Computed values

An O atom (bonded to 1 In, 2 Ga and 1 Zn; 3.75 Å from the defect) at interstitial H (charge -1; as a hydroxyl; nearest metals Ga at 2.2 Å, In at 2.6 Å, In at 2.6 Å, Zn at 2.9 Å and In at 3.4 Å) in amorphous InGaZnO4 (cooled at 270 K/ps) was studied in LAK on r2SCAN geometries (remark: such values missed their lab check; a learned potential made the glass; it may ionize in a larger cell; metals trap two of the electrons, and in HSE06 such forms are almost never as stable as charge +1), where its quadrupole coupling C_Q of ¹⁷O equals -1.73 MHz.